DFT results

According to DFT (PBEsol), A15 V$_{3}$Si (remark: doubtful) has a D(E) averaged from about 0.2 eV below to about 0.2 eV above E$_{F}$ of 1.506 states/eV per atom.
At the DFT (PBEsol) level, Zr2CoCu [Pm] (+0.75% uniaxial strain along [001]) shows a D(E) averaged from about 0.2 eV below to about 0.2 eV above E$_{F}$ of 0.910 states/eV per atom and an average band velocity magnitude at E$_{F}$ of 2.270 10⁵ m/s.
According to DFT (PBE), TaScO$_{2}$Te$_{2}$ [P3m1, no. 156] has a D(E) averaged from about 0.2 eV below to about 0.2 eV above E$_{F}$ of 0.663 states/eV per atom.
According to DFT (PBE), PtZrSi$_{2}$ [Pmma, no. 51] (lattice fixed to that of TiPtSi$_{2}$) has a D(E) averaged from about 0.2 eV below to about 0.2 eV above E$_{F}$ of 0.523 states/eV per atom.